First-principles data

HfO₄Sn (No. 9)
functional: r²SCAN
mean distance d_avg of the 4 nearest atoms from the Hf site: 1.925 Å